First-principles data

formula & symmetry & system & method & remark & result \\
\hline
Mg2Pt4Pd2B & - & (101)-cut slab, about 9 Å thick ({111} on the underlying cubic axes), with Ag for the outermost Mg & BEEF-vdW & doubtful & density of states N(E) averaged over approximately EF ± 0.2 eV 0.578 states/eV per atom \\
Zr3Nb2MoN6 & #187 & neutral Mo-on-Zr antisite (Mo(Zr)) (site 2 of 2), 48-atom cell & SG4 & - & density of states N(E) averaged over approximately EF ± 0.4 eV 0.413 states/eV per atom \\
FeAuSb4 & P2/m & - & WC & - & density of states N(E) averaged over approximately EF ± 0.2 eV 0.516 states/eV per atom \\
Hf3TiIn & #63 & Ta substituting for Hf (Ta(Hf)) (site 2 of 3), 16.7% Ta & PBEsol & - & density of states N(E) averaged over approximately EF ± 0.4 eV 0.986 states/eV per atom \\
Al5N3As2 & #5 & - & PET-OMat-S+D3(BJ) (machine-learned potential) & - & V/N 14 Å^3/atom \\
Sn5Ge7 & #115 & - & HSE06 & - & density of states N(E) averaged over approximately EF ± 0.4 eV 0.051 states/eV per atom \\
Au5Sn & #155 & Bi substituting for Sn (Bi(Sn)), 1 in 4 & r2SCAN & doubtful: the k-mesh, or the interpolation on it, may be too coarse & unit-cell edge length a 5.190 angstrom; c lattice constant 14.40 angstrom \\
PbN2S2 & #19 & Se substituting for S (Se(S)) (1-fold site), 1 in 16 & optB86b-vdW & doubtful: it includes the strain energy of another functional's geometry & energy of substitution 0.3 eV \\
Ag3Al5 & #10 & neutral missing Al atom (V(Al)) (next to 4 Ag and 8 Al), 32-atom cell & PBEsol & - & density of states N(E) averaged over approximately EF ± 0.4 eV 0.336 states/eV per atom \\
MgLa3Al2 & #123 & - & PBEsol & without LO-TO splitting & highest-frequency Γ mode without LO–TO splitting 206 cm-1 \\
Ta2PdSe6 & #12 & P substituting for Se (P(Se)) (site 2 of 3), 1 in 18 & rVV10 & - & density of states N(E) averaged over approximately EF ± 0.4 eV 0.283 states/eV per atom \\
zinc-blende indium antimonide & - & Co substituting for In (Co(In)), 1 in 16 & MACE-MPA-0 (machine-learned potential) & - & energy of substitution 1.4 eV \\